Calculated properties

According to PBEsol, Bi2YInO6 [Pc] (-1.2% biaxial strain in the (001) plane) has an energy relative to the unstrained cell of 2.519 meV/atom and a mean in-plane stress, positive in tension of -2.210 GPa.
At the rVV10 level, SiF4 [C2/c] (+2% biaxial strain in the (001) plane) shows an energy relative to the unstrained cell of 0.683 meV/atom and a mean in-plane stress, positive in tension of 0.367 GPa.
At the r2SCAN level, In5GaAlN7 [R3m] (-1.5% uniaxial strain along [0001], other dimensions held) shows an energy relative to the unstrained cell of 3.703 meV/atom and a uniaxial stress, positive in tension of -6.436 GPa.
According to MACE-MPA-0 (machine-learned potential), GeSiC [I-4m2] (+3% biaxial strain in the (001) plane) (remark: doubtful: it relaxed to a cell whose proportions differ from the given one's by over 8%) has an energy relative to the unstrained cell of 11.99 meV/atom and a mean in-plane stress, positive in tension of 4.396 GPa.
At the PET-OMat-S (machine-learned potential) level, Ir2Co3PtAl2 [Pmmm] (-1% biaxial strain in the (001) plane) shows an energy relative to the unstrained cell of 1.963 meV/atom and a mean in-plane stress, positive in tension of -2.487 GPa.
At the PBEsol level, RhGa [P213] (-2% biaxial strain in the (001) plane) shows an energy relative to the unstrained cell of 11.77 meV/atom and a mean in-plane stress, positive in tension of -6.643 GPa.
According to HSE06, tetragonal TiIr (-2.4% uniaxial strain along [001]) (remark: doubtful) has an energy relative to the unstrained cell of 6.627 meV/atom.
According to PBEsol, cadmium germanium diphosphide chalcopyrite (+1.5% biaxial strain in the (001) plane) has an energy relative to the unstrained cell of 2.861 meV/atom and a mean in-plane stress, positive in tension of 1.397 GPa.
At the LDA level, Sc2Se2Te [Immm] (-0.5% biaxial strain in the (001) plane) shows an energy relative to the unstrained cell of 0.571 meV/atom and a mean in-plane stress, positive in tension of -0.680 GPa.
According to MS2, Hf3NbO8 [P-4m2] (-1.5% biaxial strain in the (001) plane) has an energy relative to the unstrained cell of 10.20 meV/atom and a mean in-plane stress, positive in tension of -9.679 GPa.
According to r²SCAN+D3(BJ)-ATM, C12H8O4S4 [C2221] (+2.4% biaxial strain in the (001) plane, other dimensions held) has an energy relative to the unstrained cell of 1.793 meV/atom and a mean in-plane stress, positive in tension of 0.908 GPa.
At the PBEsol level, a sheet of SnInBiTe4 (+1% uniaxial strain along a shortest lattice vector) shows an energy relative to the unstrained cell of 0.263 meV/atom and a uniaxial stress, positive in tension of 0.505 N/m.
According to PET-OMat-S (machine-learned potential), chalcopyrite copper thiogallate (+1.5% uniaxial strain along [100], other dimensions held) has an energy relative to the unstrained cell of 1.395 meV/atom and a uniaxial stress, positive in tension of 1.541 GPa.
At the CHGNet 0.3.0 (machine-learned potential) level, hexagonal Mn5Ge3 [P63/mcm] (+2.4% biaxial strain in the (0001) plane) shows an energy relative to the unstrained cell of 10.19 meV/atom and a mean in-plane stress, positive in tension of 4.746 GPa.
At the PBEsol level, a sheet of SnZnSe2 (+2.4% biaxial strain in its plane) shows an energy relative to the unstrained cell of 8.526 meV/atom and a mean in-plane stress, positive in tension of 1.714 N/m.
According to PET-MAD-S 1.6 (machine-learned potential), Y4Rh3Pt [P4/mmm] (+3% biaxial strain in the (110) plane, other dimensions held) has an energy relative to the unstrained cell of 24.16 meV/atom and a mean in-plane stress, positive in tension of 6.019 GPa.
According to r2SCAN, SnPb4S2Te3 [I4mm] (-0.8% biaxial strain in the (001) plane) has an energy relative to the unstrained cell of 1.601 meV/atom and a mean in-plane stress, positive in tension of -1.003 GPa.
According to r2SCAN, KMnCl3 [Pm-3m] (-3% biaxial strain in the (111) plane, other dimensions held) (remark: doubtful: two programs disagree under PBEsol) has an energy relative to the unstrained cell of 12.90 meV/atom.
At the PBEsol level, Fe5CoPd2Ni2 [P4/mmm] (-2% biaxial strain in the (001) plane) (remark: doubtful) shows an energy relative to the unstrained cell of 4.978 meV/atom.
According to PBEsol, Sr2CaMgCl8 [Cmmm] (+2% biaxial strain in the (100) plane) has an energy relative to the unstrained cell of 4.081 meV/atom and a mean in-plane stress, positive in tension of 1.320 GPa.
According to PBEsol, Ta3NbO10 [P1] (-3% uniaxial strain along [100]) has an energy relative to the unstrained cell of 5.399 meV/atom and a uniaxial stress, positive in tension of -4.580 GPa.
At the SevenNet-0 (machine-learned potential) level, Nb2Co [P-3m1] (-3% biaxial strain in the (0001) plane) shows an energy relative to the unstrained cell of 16.52 meV/atom and a mean in-plane stress, positive in tension of -5.566 GPa.
At the PET-OMat-S (machine-learned potential) level, Y2Cr2C3 [C2/m] (-2% biaxial strain in the (001) plane) shows an energy relative to the unstrained cell of 8.305 meV/atom and a mean in-plane stress, positive in tension of -5.172 GPa.
At the r2SCAN level, KNa2YCl6 [R3] (-1.5% biaxial strain in the (0001) plane) shows an energy relative to the unstrained cell of 1.485 meV/atom and a mean in-plane stress, positive in tension of -0.504 GPa.